Simulation summary

F1 K1 Se2 Zr1 (space group P2$_{1}$/m, no. 11), (010) surface, film 7.7 angstroms in thickness by HISS (remark: doubtful: it includes the strain energy of another functional's geometry) => surface energy 0.5 J m⁻²